## cubic cerium(IV) oxide, Ni_Ce defect
DD-RSH-CAM results
remark: this charge state isn't settled
shortest Ni–O bond length, q = +6: 1.87 Å
Ni displacement from the ideal lattice site, charge state +6: 1.12 Å
shortest Ni–O bond length, q = +5: 1.96 Å
Ni displacement from the ideal lattice site, charge state +5: 0.78 Å
shortest Ni–O bond length, q = +1: 2.02 Å
Ni displacement from the ideal lattice site, charge state +1: 0.84 Å